(111) surface of L1_2 Al3Li with one N adatom per cell, slab cell with in-plane area A = 111 Å^2; LAK + Boltzmann transport (remark: the same calculation in r2SCAN missed its lab check on pure metals); surface diffuseness 1 − p (0 = fully specular) 0.737; resistivity size-effect coefficient per surface, Δρ × t, thick-film limit 10.86 μΩ cm nm; cross section for diffuse scattering per defect 5.8 Å²; ρt (defective) − ρt (clean), scaled to an areal defect density of 1 nm⁻² 0.86 μΩ cm nm
L10 TiAl(111) with 8.1 O atoms per nm², deposited at random and annealed, 2-sample average, 111 Å² lateral cell; r²SCAN + Boltzmann transport (remark: this method missed its lab check on pure metals); surface diffuseness 1 − p (0 = fully specular) 0.837; current-direction-averaged slope of film resistivity versus inverse thickness per surface, thick-film limit 15.27 μΩ cm nm; resistivity increase due to surface scattering times film thickness, per surface, for thick films carrying current along [1-10] 11.35 μΩ cm nm; resistivity increase due to surface scattering times film thickness, per surface, for thick films carrying current along [11-2] 19.19 μΩ cm nm
MnP-type NiSi(010) surface with a 0.5 ML homoepitaxial adlayer of randomly occupied lattice sites, 2-sample average, 114 Å² lateral cell; r²SCAN + Boltzmann transport (remark: this method missed its lab check on pure metals); surface diffuseness 1 − p (0 = fully specular) 0.856; current-direction-averaged slope of film resistivity versus inverse thickness per surface, thick-film limit 18.57 μΩ cm nm; resistivity increase due to surface scattering times film thickness, per surface, for thick films carrying current along [100] 14.92 μΩ cm nm; resistivity increase due to surface scattering times film thickness, per surface, for thick films carrying current along [001] 22.21 μΩ cm nm
C/NiAl(110), CsCl-type substrate, C coverage of 7.5 atoms/nm² after random deposition and anneal, 2-sample average, 93 Å² lateral cell; PBEsol + Boltzmann transport (remark: the same calculation in r2SCAN missed its lab check on pure metals); surface diffuseness 1 − p (0 = fully specular) 1.060; current-direction-averaged slope of film resistivity versus inverse thickness per surface, thick-film limit 14.59 μΩ cm nm; resistivity increase due to surface scattering times film thickness, per surface, for thick films carrying current along [001] 10.01 μΩ cm nm; resistivity increase due to surface scattering times film thickness, per surface, for thick films carrying current along [1-10] 19.21 μΩ cm nm
fcc rhodium (110) surface with one adsorbed fluorine atom per cell, slab cell with in-plane area A = 123 Å^2; r²SCAN + Boltzmann transport (remark: this method missed its lab check); surface diffuseness 1 − p (0 = fully specular) 0.574; current-direction-averaged slope of film resistivity versus inverse thickness per surface, thick-film limit 3.42 μΩ cm nm; resistivity increase due to surface scattering times film thickness, per surface, for thick films carrying current along [1-10] 2.66 μΩ cm nm; resistivity increase due to surface scattering times film thickness, per surface, for thick films carrying current along [001] 4.19 μΩ cm nm; cross section for diffuse scattering per defect 8.1 Å²; ρt (defective) − ρt (clean), scaled to an areal defect density of 1 nm⁻² 0.48 μΩ cm nm
clean, atomically flat CrB-type ZrSi(001) surface, minimal surface repeat unit; LAK + Boltzmann transport (remark: the same calculation in r2SCAN missed its lab check on pure metals); surface diffuseness 1 − p (0 = fully specular) 0.339; current-direction-averaged slope of film resistivity versus inverse thickness per surface, thick-film limit 17.21 μΩ cm nm; resistivity increase due to surface scattering times film thickness, per surface, for thick films carrying current along [100] 25.44 μΩ cm nm; resistivity increase due to surface scattering times film thickness, per surface, for thick films carrying current along [010] 8.93 μΩ cm nm; pre-relaxation diffuseness 1 - p of electron scattering (0 if perfectly specular) 0.237; surface-scattering contribution to the resistivity–thickness product per surface, thick-film limit, for fully diffuse scattering (p = 0) 50.81 μΩ cm nm
Al-adsorbed hcp Ru(0001) surface with one Al adatom per surface cell, slab cell with in-plane area A = 101 Å^2; r²SCAN + Boltzmann transport (remark: this method missed its lab check); surface diffuseness 1 − p (0 = fully specular) 0.325; resistivity size-effect coefficient per surface, Δρ × t, thick-film limit 2.33 μΩ cm nm; cross section for diffuse scattering per defect 29.4 Å²; ρt (defective) − ρt (clean), scaled to an areal defect density of 1 nm⁻² 2.10 μΩ cm nm
bcc Mo(110) roughened by a half-monolayer strip of its own atoms between two straight steps, steps spaced roughly 12.9 Å apart, supercell area A = 70 Å²; r²SCAN + Boltzmann transport (remark: this method missed its lab check); surface diffuseness 1 − p (0 = fully specular) 0.515; current-direction-averaged slope of film resistivity versus inverse thickness per surface, thick-film limit 5.42 μΩ cm nm; size-effect resistivity increase × thickness for one surface (thick film, J ∥ [1-1-1], J ∥ steps) 3.41 μΩ cm nm; thick-film resistivity increase times thickness per surface for current along [1-12], perpendicular to the steps 7.50 μΩ cm nm
CsCl-type RuAl(110) roughened by a compact island of about half a monolayer of its own atoms, 101 Å² surface cell; PBEsol + Boltzmann transport (remark: the same calculation in r2SCAN missed its lab check on pure metals); surface diffuseness 1 − p (0 = fully specular) 0.749; current-direction-averaged slope of film resistivity versus inverse thickness per surface, thick-film limit 8.14 μΩ cm nm; resistivity increase due to surface scattering times film thickness, per surface, for thick films carrying current along [001] 4.22 μΩ cm nm; resistivity increase due to surface scattering times film thickness, per surface, for thick films carrying current along [1-10] 12.06 μΩ cm nm
fcc iridium (111) surface with one adsorbed oxygen atom per cell, slab cell with in-plane area A = 102 Å^2; PBEsol + Boltzmann transport (remark: the same calculation in r2SCAN missed its lab check); surface diffuseness 1 − p (0 = fully specular) 0.716; resistivity size-effect coefficient per surface, Δρ × t, thick-film limit 4.21 μΩ cm nm; cross section for diffuse scattering per defect 18.5 Å²; ρt (defective) − ρt (clean), scaled to an areal defect density of 1 nm⁻² 1.09 μΩ cm nm
F/RhAl(110), CsCl-type substrate, F coverage of 8.0 atoms/nm² after random deposition and anneal, 2-sample average, 100 Å² lateral cell; PBEsol + Boltzmann transport (remark: the same calculation in r2SCAN missed its lab check on pure metals; a wider cell would probably scatter more); surface diffuseness 1 − p (0 = fully specular) 0.376; current-direction-averaged slope of film resistivity versus inverse thickness per surface, thick-film limit 10.40 μΩ cm nm; resistivity increase due to surface scattering times film thickness, per surface, for thick films carrying current along [001] 12.94 μΩ cm nm; resistivity increase due to surface scattering times film thickness, per surface, for thick films carrying current along [1-10] 7.86 μΩ cm nm
sulfur adsorption system on bcc tungsten (110) with one adsorbed atom per cell, slab cell with in-plane area A = 114 Å^2; PBEsol + Boltzmann transport (remark: the same calculation in r2SCAN missed its lab check); surface diffuseness 1 − p (0 = fully specular) 0.195; current-direction-averaged slope of film resistivity versus inverse thickness per surface, thick-film limit 2.61 μΩ cm nm; resistivity increase due to surface scattering times film thickness, per surface, for thick films carrying current along [001] 2.78 μΩ cm nm; resistivity increase due to surface scattering times film thickness, per surface, for thick films carrying current along [1-10] 2.45 μΩ cm nm; cross section for diffuse scattering per defect 15.3 Å²; ρt (defective) − ρt (clean), scaled to an areal defect density of 1 nm⁻² 2.06 μΩ cm nm
CsCl-type IrAl(110) with one adsorbed Si atom per cell, 101 Å² surface cell; PBEsol + SOC + Boltzmann transport (remark: the same calculation in r2SCAN missed its lab check on pure metals; a wider cell would probably scatter more); surface diffuseness 1 − p (0 = fully specular) 0.284; current-direction-averaged slope of film resistivity versus inverse thickness per surface, thick-film limit 12.34 μΩ cm nm; resistivity increase due to surface scattering times film thickness, per surface, for thick films carrying current along [001] 8.18 μΩ cm nm; resistivity increase due to surface scattering times film thickness, per surface, for thick films carrying current along [1-10] 16.38 μΩ cm nm; cross section for diffuse scattering per defect 9.2 Å²; ρt (defective) − ρt (clean), scaled to an areal defect density of 1 nm⁻² 3.98 μΩ cm nm
O/OsAl(110), CsCl-type substrate, O coverage of 7.9 atoms/nm² after random deposition and anneal, 2-sample average, 102 Å² lateral cell; r²SCAN + Boltzmann transport (remark: this method missed its lab check on pure metals; the bare face reconstructs in this cell); surface diffuseness 1 − p (0 = fully specular) 0.659; current-direction-averaged slope of film resistivity versus inverse thickness per surface, thick-film limit 7.21 μΩ cm nm; resistivity increase due to surface scattering times film thickness, per surface, for thick films carrying current along [001] 3.42 μΩ cm nm; resistivity increase due to surface scattering times film thickness, per surface, for thick films carrying current along [1-10] 11.00 μΩ cm nm
Pd/Si-terminated Fe2P-type Pd2Si(0001) with one adsorbed H atom per cell, cut with its top layer 1.75 Å above the next (Pd/Si) layer, termination variant 1, 145 Å² surface cell; LAK + Boltzmann transport (remark: the same calculation in r2SCAN missed its lab check on pure metals); surface diffuseness 1 − p (0 = fully specular) 0.218; resistivity size-effect coefficient per surface, Δρ × t, thick-film limit 10.50 μΩ cm nm; cross section for diffuse scattering per defect 23.2 Å²; ρt (defective) − ρt (clean), scaled to an areal defect density of 1 nm⁻² 11.16 μΩ cm nm
D022 Al3Hf(112) with one adsorbed F atom per cell, slab cell with in-plane area A = 116 Å^2; r²SCAN + Boltzmann transport (remark: this method missed its lab check on pure metals); surface diffuseness 1 − p (0 = fully specular) 0.853; current-direction-averaged slope of film resistivity versus inverse thickness per surface, thick-film limit 22.61 μΩ cm nm; resistivity increase due to surface scattering times film thickness, per surface, for thick films carrying current along [11-1] 27.77 μΩ cm nm; resistivity increase due to surface scattering times film thickness, per surface, for thick films carrying current along [1-10] 17.46 μΩ cm nm; cross section for diffuse scattering per defect 17.2 Å²; ρt (defective) − ρt (clean), scaled to an areal defect density of 1 nm⁻² 4.57 μΩ cm nm
Al-terminated θ-CuAl2(001) with 16.0 O atoms per nm², deposited at random and annealed, 2-sample average, 144 Å² lateral cell; PBEsol + Boltzmann transport (remark: the same calculation in r2SCAN missed its lab check on pure metals); surface diffuseness 1 − p (0 = fully specular) 0.801; resistivity size-effect coefficient per surface, Δρ × t, thick-film limit 15.20 μΩ cm nm
D022 Al3Ti(112) with a flat, clean surface, slab cell with in-plane area A = 110 Å^2; r²SCAN + Boltzmann transport (remark: this method missed its lab check on pure metals); surface diffuseness 1 − p (0 = fully specular) 0.688; current-direction-averaged slope of film resistivity versus inverse thickness per surface, thick-film limit 17.37 μΩ cm nm; resistivity increase due to surface scattering times film thickness, per surface, for thick films carrying current along [11-1] 18.29 μΩ cm nm; resistivity increase due to surface scattering times film thickness, per surface, for thick films carrying current along [1-10] 16.45 μΩ cm nm; pre-relaxation diffuseness 1 - p of electron scattering (0 if perfectly specular) 0.675; surface-scattering contribution to the resistivity–thickness product per surface, thick-film limit, for fully diffuse scattering (p = 0) 25.25 μΩ cm nm
Si-terminated fluorite NiSi2(111) with one surface Si vacancy per cell, cut with its top layer 0.78 Å above the next (Ni) layer, 151 Å² surface cell; r²SCAN + Boltzmann transport (remark: this method missed its lab check on pure metals); surface diffuseness 1 − p (0 = fully specular) 0.593; resistivity size-effect coefficient per surface, Δρ × t, thick-film limit 17.98 μΩ cm nm; cross section for diffuse scattering per defect 14.7 Å²; ρt (defective) − ρt (clean), scaled to an areal defect density of 1 nm⁻² 4.47 μΩ cm nm
Pnma Ru2Si(010) with a flat, clean surface, minimal surface repeat unit; PBEsol + Boltzmann transport (remark: the same calculation in r2SCAN missed its lab check on pure metals); surface diffuseness 1 − p (0 = fully specular) 0.502; current-direction-averaged slope of film resistivity versus inverse thickness per surface, thick-film limit 18.09 μΩ cm nm; resistivity increase due to surface scattering times film thickness, per surface, for thick films carrying current along [100] 14.32 μΩ cm nm; resistivity increase due to surface scattering times film thickness, per surface, for thick films carrying current along [001] 21.85 μΩ cm nm; pre-relaxation diffuseness 1 - p of electron scattering (0 if perfectly specular) 0.512; surface-scattering contribution to the resistivity–thickness product per surface, thick-film limit, for fully diffuse scattering (p = 0) 36.05 μΩ cm nm
fcc Cu(100) with an ordered adlayer of one O atom per two primitive surface cells, c(2×2) pattern, 13 Å² surface cell; PBEsol + Boltzmann transport (remark: the same calculation in r2SCAN missed its lab check; the layer's order was imposed); surface diffuseness 1 − p (0 = fully specular) 0.099; resistivity size-effect coefficient per surface, Δρ × t, thick-film limit 1.14 μΩ cm nm
Si-terminated (111) face of cubic fluorite-type CoSi2 with an isolated C adatom in each surface cell, termination with the outermost layer 0.77 Å above the (Co) layer beneath it, 147 Å² surface supercell; PBEsol + Boltzmann transport (remark: the same calculation in r2SCAN missed its lab check on pure metals); surface diffuseness 1 − p (0 = fully specular) 0.543; resistivity size-effect coefficient per surface, Δρ × t, thick-film limit 10.09 μΩ cm nm; cross section for diffuse scattering per defect 30.6 Å²; ρt (defective) − ρt (clean), scaled to an areal defect density of 1 nm⁻² 5.69 μΩ cm nm
δ-Ni2Si(010) with a flat, clean surface, minimal surface repeat unit; LAK + Boltzmann transport (remark: the same calculation in r2SCAN missed its lab check on pure metals); surface diffuseness 1 − p (0 = fully specular) 0.289; current-direction-averaged slope of film resistivity versus inverse thickness per surface, thick-film limit 6.03 μΩ cm nm; resistivity increase due to surface scattering times film thickness, per surface, for thick films carrying current along [100] 5.69 μΩ cm nm; resistivity increase due to surface scattering times film thickness, per surface, for thick films carrying current along [001] 6.39 μΩ cm nm; pre-relaxation diffuseness 1 - p of electron scattering (0 if perfectly specular) 0.330; surface-scattering contribution to the resistivity–thickness product per surface, thick-film limit, for fully diffuse scattering (p = 0) 20.83 μΩ cm nm
Al/Sc-terminated L12 Al3Sc(100) with a flat, clean surface, minimal surface repeat unit; r²SCAN + Boltzmann transport (remark: this method missed its lab check on pure metals); surface diffuseness 1 − p (0 = fully specular) 0.004; resistivity size-effect coefficient per surface, Δρ × t, thick-film limit 0.10 μΩ cm nm; pre-relaxation diffuseness 1 - p of electron scattering (0 if perfectly specular) 0.006; surface-scattering contribution to the resistivity–thickness product per surface, thick-film limit, for fully diffuse scattering (p = 0) 26.80 μΩ cm nm
fcc-Al(100) with post-deposition-annealed O, 7.8 atoms/nm² placed at random, 2-sample average, 128 Å² lateral cell; r²SCAN + Boltzmann transport (remark: this method missed its lab check); surface diffuseness 1 − p (0 = fully specular) 0.731; resistivity size-effect coefficient per surface, Δρ × t, thick-film limit 8.26 μΩ cm nm